Crystal	Case	Functional	Remark	Result
a-InGaZnO (In:Ga:Zn = 2:1:1)	In atom (bonded to 6 O; 3.75 Å from the defect) at interstitial H (charge -1; as H on metal; nearest metals Ga at 1.5 Å, In at 2.3 Å, In at 2.9 Å, In at 3.1 Å and In at 3.3 Å)	LAK on r²SCAN geometries	such values missed their lab check, which had only other elements; a learned potential made the glass; usually not the lowest form at this charge; includes a lasting rearrangement of the glass	¹¹⁵In NQCC (C_Q) 189 MHz
a-InGaZnO (In:Ga:Zn = 4:2:3)	In atom (bonded to 6 O; 2.70 Å from the defect) at interstitial H (charge +1; as a hydroxyl; nearest metals Zn at 2.2 Å, Zn at 2.6 Å, In at 2.6 Å, In at 2.7 Å and In at 2.8 Å)	DFT-r2SCAN	such values missed their lab check, which had only other elements; a learned potential made the glass	¹¹⁵In NQCC (C_Q) -137 MHz; EFG tensor asymmetry 0.80